Compound; Symmetry; Functional; E_f [eV per atom]
KSb4F13; I4/m; HSE06+D3; -2.40